Simulation summary

BaCoSi$_2$ in Pmmn was studied in derived from the RPA on the volume (on r2SCAN's orbitals), where its density by the RPA equals 5.16 g/cm³.
Within derived from the RPA on the volume (on r2SCAN's orbitals), TiNiH$_3$ in Cmcm is found to have a density by the RPA of 5.19 g/cm³.